Computed values

According to r2SCAN+rVV10, the reaction OH* + phenol → OPh* + H2O (surface group's replacement) on hydroxylated wurtzite ZnO(0001) with 5.6×10¹⁴ cm⁻² bridging OH groups (1.08 nm² cell) (remark: the polar slab has an unscreened field) has a zero-point correction to the adsorption energy before reaction of 0.01 eV.

According to r2SCAN+rVV10, the ligand transfer F* + SiBr4 → Br* + SiFBr3, which hands Br to a top Al atom (originally bonded to 6 F) on α-AlF3(01-12) at the hexacoordinated surface site (1.92 nm² cell) has a zero-point correction to the adsorption energy before reaction of 0.03 eV and a zero-point correction to the reaction energy (from the separated reactants to the separated products) of 0.00 eV.

At the r2SCAN+rVV10 level, the reaction In-O-H* + GaMe3 → In-O-GaMe2* + CH4 (next cycle's ligand exchange; following O-H* + InMe3 → O-InMe2* + CH4 and then O-InMe2* + H2O → O-InMe(OH)* + CH4 and then O-InMe(OH)* + H2O → O-In(OH)2* + CH4; the grafted In is bonded to one O and one OH of the surface) on SiO2(101) (α-cristobalite, 4.9 single silanols/nm²) (1.63 nm² cell) (remark: the starting surface has a lower form) shows a zero-point correction to the adsorption energy before reaction of 0.06 eV and a zero-point correction to the reaction energy (from the separated reactants to the separated products) of 0.04 eV.